Simulation summary

PBEsol predicts that RbK2AuO (P4/mmm) has a density of 4.253 g/cm³, a mean distance to the nearest neighbour of 2.834 Å, a lattice constant a of 5.179 Å, a lattice constant c of 5.483 Å, a mean distance from K to its 2 nearest neighbours of 2.590 Å and a mean distance from Rb to its 2 nearest neighbours of 2.741 Å.
PBEsol predicts that HfNb₂VO₈ (P2/m, monoclinic) has a density of 6.554 g/cm³, a mean distance to the nearest neighbour of 1.990 Å, a lattice constant a of 4.736 Å, a lattice constant b of 3.056 Å, a lattice constant c of 9.508 Å and a β of the conventional cell of 90.68 °.
In the lab, SnPbF4 (tetragonal, P4/nmm) shows a density of 6.57 g/cm³ (X-ray density). PBEsol gives SnPbF₄ (P4/mmm, tetragonal) a density of 6.687 g/cm³, a mean distance to the nearest neighbour of 2.520 Å, a mean distance from Pb to its 8 nearest neighbours of 2.547 Å and a mean distance from Sn to its 8 nearest neighbours of 2.515 Å.
PBEsol gives In₃AlO₆ (R3, rhombohedral) a density of 6.710 g/cm³, a mean distance to the nearest neighbour of 1.996 Å, a lattice constant a of 5.337 Å, a lattice constant c of 14.07 Å and a mean distance from In to its 6 nearest neighbours of 2.194 Å.